## GeSe, sheet
PBE results
electron affinity: 3.4 eV